First-principles data

compound	space group	case	theory	result
Sc3SnC	Pm-3m	(111) surface, ending in half a plane of C over Sc3Sn	DFT-r2SCAN	outer atoms move out from slab middle (C) -0.31 Å
Sr8Bi4OF2	I4/mmm	(101) surface, ending in half a plane of SrO over Sr	r2SCAN+rVV10	outer atoms move out from slab middle (Sr) 0.08 Å; outer atoms move out from slab middle (O) -0.10 Å
cubic Laves phase ThMg2	-	(100) facet, terminated by half a layer of Mg over Th	DFT-r2SCAN	outer atoms move out from slab middle (Mg) -0.05 Å
MgTi3N4	Cmmm	(110) surface, ending in half a plane of MgTi over 2 N	DFT-r2SCAN	outer atoms move out from slab middle (Ti) -0.31 Å; outer atoms move out from slab middle (Mg) -0.04 Å
MgTiZn2	P4/mmm, #123	(001) facet, terminated by half a layer of MgTi over 2 Zn	DFT-r2SCAN	outer atoms move out from slab middle (Mg) 0.39 Å; outer atoms move out from slab middle (Ti) -1.51 Å
V3GeC	Cmcm	(130) surface, ending in Ge over 3 V	DFT-r2SCAN	outer atoms move out from slab middle (Ge) 0.11 Å
C14 Laves phase BaMg2	-	(10-11) facet, terminated by half a layer of Mg over Mg and Ba	DFT-r2SCAN	outer atoms move out from slab middle (Mg) -0.42 Å
β-cobalt tetraborate	-	(110) facet, terminated by BO over 3 O	r2SCAN+U	outer atoms move out from slab middle (O) -0.04 Å; outer atoms move out from slab middle (B) -0.33 Å
LaRh2Si2	I4/mmm, #139	(001) facet, terminated by half a layer of La over Si	DFT-r2SCAN	outer atoms move out from slab middle (La) -0.28 Å
HoS	Fm-3m	(110) surface, ending in HoS over HoS	DFT-r2SCAN	outer atoms move out from slab middle (Ho) -0.17 Å; outer atoms move out from slab middle (S) 0.07 Å
ZrPN3	C2/c, #15	(110) facet, terminated by N over Zr	DFT-r2SCAN	outer atoms move out from slab middle (N) -0.02 Å
Hf2In	I4/mmm, #139	(101) facet, terminated by Hf over In	DFT-r2SCAN	outer atoms move out from slab middle (Hf) -0.20 Å
WMoSe4	Cmm2, #35	(010) facet, terminated by 2 Se over WMo	r2SCAN+rVV10	outer atoms move out from slab middle (Se) 0.00 Å
antiperovskite Ba3SnO	Pm-3m	(100) surface, ending in half a plane of Ba2O over BaSn	r2SCAN+rVV10	outer atoms move out from slab middle (Ba) -0.20 Å; outer atoms move out from slab middle (O) -0.22 Å
Ti3CN2	Immm, #71	(001) facet, terminated by TiN over TiC	DFT-r2SCAN	outer atoms move out from slab middle (Ti) -0.12 Å; outer atoms move out from slab middle (N) -0.06 Å
delafossite CuScO2	R-3m	(01-15) surface, ending in half a plane of Cu over ScO2	DFT-r2SCAN	outer atoms move out from slab middle (Cu) -0.85 Å
LaIrSi	P2_13, #198	(100) facet, terminated by Si over La	DFT-r2SCAN	outer atoms move out from slab middle (Si) -0.17 Å
BaPb	Cmcm, #63	(110) facet, terminated by Ba over Pb	DFT-r2SCAN	outer atoms move out from slab middle (Ba) -0.26 Å
Ag2HgSiS4	Pmn21	(010) surface, ending in Ag2S2 over SiS	DFT-r2SCAN	outer atoms move out from slab middle (S) 0.15 Å; outer atoms move out from slab middle (Ag) -0.57 Å
tristrontium tungstate (Sr3WO6)	C2/m, #12	(111) facet, terminated by O over O and O	DFT-r2SCAN	outer atoms move out from slab middle (O) -0.44 Å
Mn3InC	Pm-3m	(110) surface, ending in half a plane of Mn over MnInC	DFT-r2SCAN	outer atoms move out from slab middle (Mn) -0.13 Å
C15 terbium dialuminide	-	(100) facet, terminated by half a layer of Tb over 2 Al	DFT-r2SCAN	outer atoms move out from slab middle (Tb) -0.07 Å
Ti5CuSb3	P6_3/mcm, #193	(10-11) facet, terminated by half a layer of Ti2Cu over Sb	DFT-r2SCAN	outer atoms move out from slab middle (Cu) -0.19 Å
face-centered cubic metallic lead	-	(110) facet, terminated by Pb over Pb	DFT-r2SCAN	outer atoms move out from slab middle (Pb) -0.30 Å